Simulation summary

DFT (LDA) gives Nb3Ru (Immm) an electronic density of states near the Fermi level (within about 0.2 eV) of 0.636 states/eV per atom and an average v_F of 5.231 10⁵ m/s.